Simulation summary

reaction MoO2(acac)2* → MoO2(acac)* + acac* on Mo(110) precovered with 24.0 B per nm², 1.75 nm² cell, acac: acetylacetonate by harmonic transition-state theory on optB88-vdW//rev-vdW-DF2 (remark: the same calculation in rev-vdW-DF2 missed its lab check on clean surfaces' barriers; the search may have missed a lower arrangement of the layer; the saddle is mainly another motion than the bond's breaking; may be too fast, as any rise to the separated fragments isn't counted) => log10 of the reaction probability per collision from the gas (300 °C) 0.0
diamond cubic Si (Fd3̄m), defect pair of the vanadium interstitial and substitutional Au, M_tot = 2 μ_B at q = +2, M_tot = 1 μ_B at q = +1 by DD-r2SCAN (remark: may be a broken-symmetry spin state) => mass-weighted displacement ΔQ between the charge states (+2/+1) 1.20 amu^½ Å, largest displacement of an atom between the charge states (+2/+1) 0.08 Å
a-La₂O₃/a-SiO₂ interface with a nearby oxygen vacancy, 2-coordinated site (all Si) in amorphous SiO₂, 4.4 Å away from interface 1 by HSE06 (remark: one site in one model) => net spin moment (charge state 0) 0.00 μB, shortest distance across the vacancy, Si-Si (charge state 0) 2.41 Å
amorphous In-Ga-Zn-O (In:Ga:Zn = 3:2:1), O atom (bonded to 3 In; 2.89 Å from the defect) at an O vacancy with two H 2.1 and 4.1 Å away (charge +2; as one H on metal and a hydroxyl; the missing O was bonded to 1 In and 2 Ga; the metals nearest to the vacant site are Ga at 2.4 Å, In at 2.5 Å, Ga at 2.6 Å, In at 3.2 Å and In at 3.3 Å) by LAK on r2SCAN geometries (remark: such values missed their lab check; a learned potential made the glass) => quadrupole coupling C_Q of ¹⁷O 4.24 MHz
β-Si3N4(0001) with 6.0 NH2 and 6.0 NH per nm², band of the scissor of NH2 bonded to Hf (mixed with the scissor of NH2 bonded to Hf and Si; 2 modes per cell) at the reacting site after the step N-HfCl(NH2)2* + NH3 → N-Hf(NH2)3* + HCl (earlier: HfCl4 binds at N-H and loses Cl as HCl, then NH3 replaces the grafted group's Cl with NH2, releasing HCl (twice)), 1.5 nm² cell by r2SCAN+rVV10 (remark: not checked against measurements; the product may have lower forms) => infrared intensity (per cell, field normal to the surface) 4.9 km/mol
amorphous Si₂N₂O surface with 1.7 NH₂/nm², 3.4 OH/nm² and 3.4 NH/nm², etch step (*NH)(*O)Si(OH)2 + H2O(g) → (*O)Si(OH)3 + *NH2 (H2O breaking the Si-N back bond; once the site has reacted with 1 H2O), at the Si atom initially coordinated to three O at 1.62, 1.63 and 1.66 Å and one N at 1.71 Å, breaking the 1.71 Å bond, 1.18 nm² supercell by rev-vdW-DF2//r2SCAN+rVV10 (remark: not checked against measurements; one patch of a glass that a learned potential made; one site of one small amorphous model; the surface is metastable, as it has a lower form) => adsorption energy before reaction (negative if bound) -0.73 eV, reaction energy (from the separated reactants to the product, at the best site found) 0.74 eV
GaF3(01-12) with one added GaF3 unit, reaction GaBr2* + F* + HBr(g) → GaBr3* + HF(g) at the added Ga atom (originally bonded to 6 F), 2.01 nm² cell by HSE06-D3(BJ)//r2SCAN+rVV10 (remark: not checked against measurements; a state may be metastable) => reaction energy of the ligand's uptake -0.34 eV
compacted amorphous SiO₂, reaction Si-O + H2 → Si-H + H-O of one molecule with one Si-O bond, at a typical Si–O–Si linkage of 142°, breaking bond 1.61 Å, target Si bonded to 4 O, leaving O to 2 Si by PBE0-D3(BJ) on r2SCAN+rVV10 geometries (remark: not checked against measurements; the glass is a bond-switching model) => energy of the molecule beside the bond before it reacts (relative to the free gas and the empty glass) 0.03 eV
a perfect crystal of fcc Cu, pulled normal to (410) at 0 K with the lateral lattice held and no shear, in its smallest cell, which allows no slip by r2SCAN (remark: not checked against measurements) => ideal tensile strength (the highest normal stress) 25.0 GPa
ferroelectric Pca2_1 Hf₀.₅Zr₀.₅O₂(001) film sandwiched between Mo(110) electrodes under short-circuit conditions, 8 cation planes thick, ordered alloy, bcc Mo strained to fit the film, abrupt single-domain model, polarization counted from cubic fluorite, with 1/2 O added and 1/2 H added for each outermost cation at its top interface, polarized away from the top interface by LDA on r2SCAN+rVV10 geometries (remark: not checked against measurements) => out-of-plane electric field in the film (negative if it opposes the polarization) -1.3 MV/cm
[Ce(HO₂)₂(H₂O)₅]2+ = [Ce(HO₂)(O₂)(H₂O)₅]+ + H+ (aqueous), ligand, in any protonation state: peroxide by r2SCAN-D4/SMD//B3LYP-D4 with no outer waters and a literature proton hydration energy (remark: the same calculation in ωB97M-V/SMD missed its lab check; the method's mean absolute error on like measurements is 4.0 log units) => pKa at 25 °C -2.5
the reaction AlH3(N(CH3)3)* → AlH2(N(CH3)3)* + H* on Al/Ni-terminated NiAl(110) precovered with 3.7 (Cp) per nm², 1.64 nm² cell by r2SCAN+rVV10//rev-vdW-DF2 (remark: the same calculation in rev-vdW-DF2 missed its lab check on clean surfaces' barriers; the layer rearranges into a higher form than its reference, and a lower one may exist; the clean surface's cell may differ in width) => energy of the transition state less that on the clean surface, both relative to the gas 1.12 eV
reaction ZrCpCl3(g) + 47/4 Al(CH3)3(g) → ZrAl3(s) + 23/4 Al(CH3)2Cp(g) + 3 AlCl(g) + 95/4 H2(g) by r2SCAN+rVV10//rev-vdW-DF2 (remark: this method missed its lab check, putting depositions too far uphill) => electronic reaction energy 19.14 eV, reaction free energy with each gas at 1 bar (200 °C) 7.18 eV, reaction free energy with each gas at 1 bar (300 °C) 5.43 eV, reaction free energy with each gas at 1 bar (400 °C) 3.64 eV
amorphous In-Ga-Zn oxide (In:Ga:Zn = 4:1:1), In atom (with a share of the trapped electrons; neighbours O at 2.06, 2.10, 2.15 and 2.35 Å; nearest metal In at 2.97 Å; 1.94 Å from the defect) at an O vacancy (charge 0; the missing O was bonded to 4 In; nearest metals In at 1.6 Å, In at 1.9 Å, In at 2.0 Å, In at 2.7 Å and In at 3.6 Å) by HSE06 ΔSCF on r2SCAN geometries (remark: not checked against measurements; a learned potential made the glass) => core-level In 3d binding-energy shift (relative to its element's mean in the defect-free film) 0.24 eV
Mo diffusion in fcc Rh (bulk) by PBEsol (remark: the same calculation in r2SCAN missed its lab check) => energy of the substitutional Mo above the most stable state of Mo there 0.00 eV, energy of the pair of substitutional Mo and a vacancy on Rh sites above the most stable state of Mo there 1.97 eV
monoclinic ZrO₂ (P2₁/c), Mg_Zr–C_O complex, most stable configuration of each charge state by DD-r2SCAN (remark: not checked against measurements) => lowest principal value of the elastic dipole (positive if it expands the crystal) (charge +4, Fermi level at the valence band top) 4.1 eV, middle principal value of the elastic dipole (positive if it expands the crystal) (charge +4, Fermi level at the valence band top) 13.6 eV, highest principal value of the elastic dipole (positive if it expands the crystal) (charge +4, Fermi level at the valence band top) 23.9 eV
ZnSe (F-43m), Cu on Zn's site at the perfect screw dislocation, Burgers vector 1/2⟨110⟩, line along ⟨110⟩, lowest core structure found, one defect per 16.0 Å of line by r2SCAN => distance from Cu to its nearest atom (in the bulk, charge -1) 2.41 Å, Löwdin charge of Cu (in the bulk, charge -1) 0.65 e
corundum (Al₂O₃), Zn_Al–Si_Al complex, charge 0, atom: O with 1 Si at 1.82 Å, 2 Al at 1.84 to 1.88 Å and 1 Zn at 2.25 Å, 1.8 Å from the defect by HSE06 ΔSCF on r2SCAN geometries (remark: such values missed their lab check) => core-level O 1s binding-energy shift (relative to the perfect crystal) -0.03 eV
aqueous conversion of [Zr(C7H5O3)(OH)3(H2O)2] (octahedral, singlet, ligand bound by 1 carboxyl O, protonated at phenolic O) to [Zr(C7H4O3)(OH)2(H2O)2] (octahedral, singlet, ligand bound by 1 carboxyl O and 1 phenolic O), balanced by liquid water; ligand, in any protonation state: salicylate by ωB97M-V/SMD//B3LYP-D4 with 12 explicit outer waters and a learned potential's vibrations (remark: not checked against measurements; unsure by about 10 kJ/mol) => standard Gibbs energy change at 25 °C 6.0 kJ/mol
amorphous In-Ga oxide (In:Ga = 3:1), In atom (bonded to 4 O; 3.88 Å from the defect) at interstitial H (charge +1; as a hydroxyl; nearest metals Ga at 2.5 Å, In at 2.6 Å, In at 2.9 Å, In at 3.0 Å and In at 3.1 Å) by r2SCAN (remark: not checked against measurements; a learned potential made the glass; without the cell's charged background, about 0.2 eV higher per unit of positive charge; with the core hole its sign may differ) => initial-state In 1s binding-energy shift (relative to its element's mean in the defect-free film) 0.18 eV, initial-state In 1s binding-energy shift (relative to the same atom without the defect) -0.02 eV
diamond-cubic Ge (Fd3̄m), V_Ge–N_Ge complex, at the measured lattice, charge 0, spin 1/2, about Cs symmetry, nucleus: Ge with 3 Ge at 2.45 to 2.47 Å, with the most spin by HSE06 (remark: probably depends on the cell's size; sensitive to the k-mesh; rough, as it's sensitive to the k-mesh; the isotropic part lacks core polarization) => principal ⁷³Ge hyperfine value (smallest in size) -155 MHz, principal ⁷³Ge hyperfine value (middle in size) -155 MHz, principal ⁷³Ge hyperfine value (largest in size) -205 MHz
B on Si's site with added H near the interface of SiO2 on Si0.75Ge0.25(001) strained to Si, at a depth of 3.5 Å in the Si₀.₇₅Ge₀.₂₅ from interface 1 by HSE06 (remark: one site in one model; not checked against measurements) => passivation reaction energy (negative if exothermic) exchanging atoms with H2 molecules (Fermi level at mid-gap of Si0.75Ge0.25) 0.62 eV
gas-phase ligand exchange Al(CH3CH(CH3)O)(CH3)2 + GeH4 → AlH(CH3)2 + GeH3OCH(CH3)2 by r2SCAN-D4//ωB97X-D3(BJ) (remark: not checked against measurements; the saddle lies below the separated products) => activation enthalpy at 298 K (from separated reactants, singlet path) 37.8 kJ/mol
rutile SnO₂ (P4₂/mnm), Zn_Sn–Nb_Sn complex, charge 0, spin 1/2, about Cs symmetry, nucleus: Sn with 6 O at 2.01 to 2.08 Å, 4.7 Å from the atom with the most spin by HSE06 => net spin on the atom (in its Voronoi cell) 0.000 electrons